First-principles data

At the rev-vdW-DF2 level, CH₃CH(CH₃)OH* → CH₃CH(CH₃)O* + H* on Ir(111) at a MeCp precoverage of 1.9 nm⁻² (in-plane cell area 1.61 nm²) (remark: this method missed its lab check on clean surfaces' barriers; any barrier to entering the layer is left out) shows a transition-state energy referenced to the vapour-phase reactant of -0.05 eV. According to rev-vdW-DF2, the reaction HCOOH* → COOH* + H* on Ru(101̄5) precovered with 1.2 DMPD per nm² (1.69 nm² cell, dmpd: 2,4-dimethylpentadienyl) (remark: this method missed its lab check on clean surfaces' barriers; any barrier to entering the layer is left out) has a transition-state energy referenced to the vapour-phase reactant of -0.86 eV. According to rev-vdW-DF2, the elementary step SiH₄* → SiH₃* + H* on Si-covered Mo(321) with 5.4 preadsorbed Si atoms per nm² (in-plane cell area 1.11 nm²) (remark: this method missed its lab check on clean surfaces' barriers) has a transition-state energy referenced to the vapour-phase reactant of -1.57 eV. At the RPBE//rev-vdW-DF2 level, the reaction C6H6* → cyclo[CCHCHCHCHCH]* + H* on Si-terminated Mo5Si3(110) shows a transition-state energy referenced to the vapour-phase reactant of 1.34 eV. According to r²SCAN+rVV10//rev-vdW-DF2, the reaction Ni(tmeda)Cl2* → Ni(CH3N(CH2)CH2CH2N(CH3)CH3)Cl2* + H* on Ni/Si-terminated NiSi(111) precovered with 2.6 N(CH3)2 per nm² (1.54 nm² cell, tmeda: tetramethylethylenediamine) (remark: the same calculation in rev-vdW-DF2 missed its lab check on clean surfaces' barriers; the barrier may be too low, as DFT didn't follow the whole path; may be bound too weakly, as this method favours another spin) has a transition-state energy referenced to the vapour-phase reactant of 0.63 eV. At the optB88-vdW//rev-vdW-DF2 level, the reaction AlH(CH3)2* → AlH(CH3)* + CH3* on Al/Sc-terminated Al3Sc(111) precovered with 10.3 Sc per nm² (1.16 nm² cell) (remark: the same calculation in rev-vdW-DF2 missed its lab check on clean surfaces' barriers; the program warned about an electronic state; further bonds break past the saddle) shows a transition-state energy referenced to the vapour-phase reactant of -2.49 eV. According to rev-vdW-DF2, SiH₃CH₃* → SiH₂CH₃* + H* on Cl-precovered, Si-terminated TaSi₂(101̄2) (9.2 Cl/nm²) (in-plane cell area 1.53 nm²) (remark: this method missed its lab check on clean surfaces' barriers; the layer has a lower arrangement that the search missed; the surface itself rearranges; the layer rearranges into a higher form than its reference, and a lower one may exist; may include a further rebuilding of the surface; the layer is metastable) has a transition-state energy referenced to the vapour-phase reactant of 0.76 eV and a ΔE_TS relative to the clean surface (gas-phase reference for both) of 1.52 eV. According to r²SCAN+rVV10//rev-vdW-DF2, the elementary step CH₃OH* → CH₃O* + H* on Cl-covered Rh(211) with 5.6 preadsorbed Cl atoms per nm² (in-plane cell area 1.07 nm²) (remark: the same calculation in rev-vdW-DF2 missed its lab check on clean surfaces' barriers; any barrier to entering the layer is left out; the slab's lower magnetic state isn't used) has a transition-state energy referenced to the vapour-phase reactant of 0.08 eV. At the r²SCAN+rVV10//rev-vdW-DF2 level, Si₃H₈(ads) → SiH₃SiH₂SiH₂(ads) + H(ads) on WSi₂(112) (tetragonal, Si termination, Cl precoverage 8.0 nm⁻²) (in-plane cell area 1.24 nm²) (remark: the same calculation in rev-vdW-DF2 missed its lab check on clean surfaces' barriers; the layer has a lower arrangement that the search missed; the surface itself rearranges; counts from the reactant's rearranged layer; the top may be too high, as its layer is in a higher form than the reactant's; may include a further rebuilding of the surface; any barrier to entering the layer is left out) shows a transition-state energy referenced to the vapour-phase reactant of 0.34 eV. At the r²SCAN+rVV10//rev-vdW-DF2 level, the reaction AlH(CH3)2* → Al(CH3)2* + H* on Al/Ni-terminated NiAl(110) precovered with 2.4 (Cp) per nm² (1.64 nm² cell) (remark: the same calculation in rev-vdW-DF2 missed its lab check on clean surfaces' barriers; the layer rearranges into a higher form than its reference, and a lower one may exist; the search may have missed a lower arrangement of the layer; any barrier to entering the layer is left out) shows a transition-state energy referenced to the vapour-phase reactant of -1.94 eV. At the RPBE//rev-vdW-DF2 level, the reaction Co(acac)3* → Co(CH3C(O)CHC(CH2)O)(acac)2* + H* on Si-terminated CoSi2(111) precovered with 6.1 H per nm² (1.49 nm² cell, acac: acetylacetonate) (remark: any barrier to entering the layer is left out) shows a transition-state energy referenced to the vapour-phase reactant of 2.64 eV. According to RPBE//rev-vdW-DF2, Cl elimination from adsorbed SiH₃Cl to adsorbed SiH₃ on Si-terminated PtSi(011) (lattice axes b < a < c) carrying 15.8 preadsorbed Si/nm² (in-plane cell area 1.58 nm²) (remark: the search may have missed a lower arrangement of the layer) has a transition-state energy referenced to the vapour-phase reactant of 0.70 eV.